r2SCAN+rVV10 run on Hg₂CdO₃ [Cmcm, #63] finished: theoretical band gap = 1.3 eV
HSE06 run on CsAg₃TiO₄ [P4̄3m, #215] finished: theoretical band gap = 1.6 eV